Computed values

InGaZnO4 (amorphous), hydroxyl's O at interstitial H (charge +1) by LAK with a full core hole on r²SCAN geometries (remark: such values missed their lab check; a learned potential made the glass; some sites aren't minima in HSE06; some sites include a lasting rearrangement of the glass) -> centre of gravity of the oxygen K-edge absorption spectrum in the range 528–548 eV (broadened by 1 eV, calibrated to the experimental ZnO peak), mean for the 9 sites with 1 In and 1 Ga nearest neighbours 539.52 eV, centre of gravity of the oxygen K-edge absorption spectrum in the range 528–548 eV (broadened by 1 eV, calibrated to the experimental ZnO peak), mean for the 12 sites with 1 In and 2 Zn nearest neighbours 539.43 eV, average defect-induced shift in the oxygen K-edge absorption onset over 66 sites, each referenced to the same atom without the defect 1.94 eV, O K-edge XANES onset shift vs. the same atom without the defect (min of 66 sites) 1.20 eV
amorphous In-Ga-Zn oxide (In:Ga:Zn = 1:3:2), hydroxyl's O at interstitial H (charge +1) by r²SCAN with a full core hole (remark: such values missed their lab check; a learned potential made the glass; some sites include a lasting rearrangement of the glass) -> lowest O K-edge XAS centroid among 35 sites (528–548 eV window, 1 eV broadening, aligned to the experimental peak of ZnO) 538.88 eV, center of gravity of the O K-edge absorption spectrum between 528 and 548 eV (broadened by 1 eV, calibrated against the measured peak of ZnO, highest of 35 sites) 540.04 eV, 1σ(E_centroid) for O K-edge XAS over 35 sites 0.28 eV, centre of gravity of the oxygen K-edge absorption spectrum over 528–548 eV, with 1 eV broadening and calibration to the measured peak of ZnO, averaged across the 3 sites with 2 Ga as bonded neighbours 539.60 eV, centre of gravity of the oxygen K-edge absorption spectrum in the range 528–548 eV (broadened by 1 eV, calibrated to the experimental ZnO peak), mean for the 5 sites with 1 Ga and 1 Zn nearest neighbours 539.42 eV, centre of gravity of the oxygen K-edge absorption spectrum in the range 528–548 eV (broadened by 1 eV, calibrated to the experimental ZnO peak), mean for the 3 sites with 1 Ga and 2 Zn nearest neighbours 539.71 eV
a-In-Ga-O (cation ratio In:Ga = 2:1), random O atom, defect-free by r²SCAN with a full core hole (remark: such values missed their lab check; a learned potential made the glass) -> center of gravity of the O K-edge absorption spectrum between 528 and 548 eV (broadened by 1 eV, calibrated against the measured peak of ZnO, highest of 64 sites) 538.95 eV, 1σ(E_centroid) for O K-edge XAS over 64 sites 0.26 eV, centre of gravity of the oxygen K-edge absorption spectrum in the range 528–548 eV (broadened by 1 eV, calibrated to the experimental ZnO peak), mean for the 10 sites with 2 In and 1 Ga nearest neighbours 538.45 eV, centre of gravity of the oxygen K-edge absorption spectrum in the range 528–548 eV (broadened by 1 eV, calibrated to the experimental ZnO peak), mean for the 10 sites with 2 In and 2 Ga nearest neighbours 538.56 eV, centre of gravity of the oxygen K-edge absorption spectrum over 528–548 eV, with 1 eV broadening and calibration to the measured peak of ZnO, averaged across the 7 sites with 3 In as bonded neighbours 538.28 eV, centre of gravity of the oxygen K-edge absorption spectrum in the range 528–548 eV (broadened by 1 eV, calibrated to the experimental ZnO peak), mean for the 18 sites with 3 In and 1 Ga nearest neighbours 538.39 eV
amorphous In-Ga-Zn oxide (In:Ga:Zn = 5:1:6), hydroxyl's O at interstitial H (charge +1) by r²SCAN with a full core hole (remark: such values missed their lab check; a learned potential made the glass; some sites aren't minima in HSE06; some sites include a lasting rearrangement of the glass) -> centre of gravity of the oxygen K-edge absorption spectrum over 528–548 eV, with 1 eV broadening and calibration to the measured peak of ZnO, averaged across the 7 sites with 3 In as bonded neighbours 539.26 eV, centre of gravity of the oxygen K-edge absorption spectrum in the range 528–548 eV (broadened by 1 eV, calibrated to the experimental ZnO peak), mean for the 8 sites with 1 In and 2 Zn nearest neighbours 539.32 eV, average defect-induced shift in the oxygen K-edge absorption onset over 30 sites, each referenced to the same atom without the defect 1.87 eV, O K-edge XANES onset shift vs. the same atom without the defect (min of 30 sites) 0.89 eV, shift in the O K-edge onset energy relative to the same atom in the defect-free structure, highest value among 30 sites 2.51 eV, standard deviation (1σ) of the O K-edge absorption onset shift over 30 sites 0.34 eV